DFT results

Crystal & Symmetry & System & Theory & Remark & Result \\
\hline
C15 BiAu$_{2}$ & - & neutral bismuth monovacancy, 24-atom cell, Bi-rich & DFT-r2SCAN & doubtful: it includes the strain energy of another functional's geometry & defect formation energy 0.87 eV \\
AlY$_{2}$Si$_{2}$ & C2/m & neutral aluminum monovacancy, under +1.5% of biaxial strain in the (001) plane, 35-atom cell, from the pure elements & MACE-MPA-0 (machine-learned potential) & - & defect formation energy 1.69 eV \\
Sc(111) slab & Fm$\bar{3}$m & 8.1 Å film & DFT-PBE & - & density of states within about 0.2 eV of the Fermi level 2.353 states/eV per atom \\
In4P3As & I212121 & - & GFN1-xTB (tight binding) & - & volume 26.9 Å³/atom \\